Calculated properties

crystal; space group; case; method; remark; result
Mg₄IrPtAl₂; P6̄m2; silver replacing platinum (AgPt), site fraction 1/4; OFR2; doubtful: it includes the strain energy of another functional's geometry; energy of substitution 2.24 eV
Cd3Zn2S5; Imm2; (100) surface, 4.0 Å film; r²SCAN; -; calculated lowest direct bandgap 2.720 eV
TiTa; P4/mmm; neutral titanium on the tantalum site (TiTa) (8-fold site), 32 atoms/cell; r²SCAN; -; DOS near E_F (about ±0.4 eV) 1.587 states/eV per atom
HfInSe2; R3m; -; GGA-PBEsol; without LO-TO splitting; maximum zone-center phonon frequency (no LO-TO splitting) 225 cm⁻¹
Mo₄S₂Se₅Te; P3m1; neutral molybdenum on the selenium site (MoSe) (site 3 of 5), 36 atoms/cell; r²SCAN+rVV10; doubtful: the moment doesn't fit the electron count, so bands are partly filled on this k-mesh; "M_tot per cell 1.512 μB; max. atomic spin moment m_s 1.216 μB"
Ti₂F₃Br₃; Amm2; -; HSE06+D3; -; calculated energy band gap 1.80 eV
VTeI; P2₁/m; sheet, thickness of 2 layers; PBEsol+SOC; -; "max. atomic spin moment m_s 1.984 μB; magnitude of the largest atomic orbital magnetic moment 0.009 μB"
HfPdSi; Pnma; -; GAM; -; calculated occupied-unoccupied gap 0.000 eV
(101)-oriented Ir₄Al surface; I4/m; thickness t = 9.7 Å; r²SCAN+SOC; -; surface energy γ 2.90 J/m²
Nb2Cu3Al; P63/mmc; -; PET-OMat-S (machine-learned potential); -; mean atomic volume 14.2 A^3/atom
Ni₈N; Fm3̄m; -; LDA; -; calculated energy band gap 0.00 eV
MgV2O5; Cmcm; Cu substituting for V, 1 in 12; r²SCAN; -; "M_tot per cell 10 μB; max. atomic spin moment m_s 0.781 μB"